According to harmonic transition-state theory on rev-vdW-DF2, the reaction cyclo[C(CH3)CH2CH2CHCH]* → MeCpH* + H* on Ru(0001) (MeCpH: 1-methylcyclopentadiene) (remark: this method missed its lab check on barriers) has a decadic logarithm of the forward rate coefficient in s⁻¹ at 200 °C of 10.3, a decadic logarithm of the forward rate coefficient in s⁻¹ at 300 °C of 10.8, a decadic logarithm of the forward rate coefficient in s⁻¹ at 400 °C of 11.3 and a log10(k_rev/s⁻¹) at 300 °C, per site at unit coverages of 5.8. At the harmonic transition-state theory on rev-vdW-DF2 level, the reaction Al(CH3)3* + MoO2I2* → Al(CH3)3I* + MoO2I* on Mo(110) (remark: this method missed its lab check on barriers; close to its periodic image, so may depend on the cell's size; only an estimate, as no saddle converged) shows a base-10 logarithm of the per-site forward rate constant in s⁻¹ at 200 °C and unit coverages of 0.0, a base-10 logarithm of the per-site forward rate constant in s⁻¹ at 300 °C and unit coverages of 2.4 and a base-10 logarithm of the per-site forward rate constant in s⁻¹ at 400 °C and unit coverages of 4.0. At the harmonic transition-state theory on r2SCAN+rVV10//rev-vdW-DF2 level, the reaction Ir(C2H4)(acac)* → Ir(acac)* + C2H4* on Ir(111) (acac: acetylacetonate) (remark: the same calculation in rev-vdW-DF2 missed its lab check on barriers; the barrier may be too low, as DFT didn't follow the whole path) shows a decadic logarithm of the forward rate coefficient in s⁻¹ at 200 °C of 3.5, a decadic logarithm of the forward rate coefficient in s⁻¹ at 300 °C of 5.1, a decadic logarithm of the forward rate coefficient in s⁻¹ at 400 °C of 6.2 and a log10(k_rev/s⁻¹) at 300 °C, per site at unit coverages of 7.1. At the harmonic transition-state theory on RPBE//rev-vdW-DF2 level, BF3* dissociation to BF2* + F* at the (111) surface of rhodium (remark: the reactant is unbound in this method, so this means little) shows a decadic logarithm of the forward rate coefficient in s⁻¹ at 200 °C of -3.0, a decadic logarithm of the forward rate coefficient in s⁻¹ at 300 °C of -0.5 and a decadic logarithm of the forward rate coefficient in s⁻¹ at 400 °C of 1.3. According to harmonic transition-state theory on optB88-vdW//rev-vdW-DF2, HCO* dissociation into CH* and O* on the Si-terminated C49-TiSi2(021) surface (a < c < b) (remark: the same calculation in rev-vdW-DF2 missed its lab check on barriers) has a decadic logarithm of the forward rate coefficient in s⁻¹ at 200 °C of 10.0, a decadic logarithm of the forward rate coefficient in s⁻¹ at 300 °C of 10.5, a decadic logarithm of the forward rate coefficient in s⁻¹ at 400 °C of 10.8 and a log10(k_rev/s⁻¹) at 300 °C, per site at unit coverages of -6.9.